First-principles data

With HSE06 ΔSCF on r²SCAN+rVV10 geometries, we obtain for an F atom (bonded to N; one of 3 alike) of intact adsorbed NF3 on hydroxylated (001) surface of monoclinic HfO2 with 7.6 bridging OH groups per nm² (adsorbate coverage of 0.95 per nm²) (remark: its lab check passed, but had no case like this; at best metastable, as a reacted form is lower; less sure, as electrons probably drifted into a level that the hole pulls down) a F 1s binding energy (referenced to the vacuum level of the adsorbate-free surface, calibrated to one measured line) of 693.82 eV.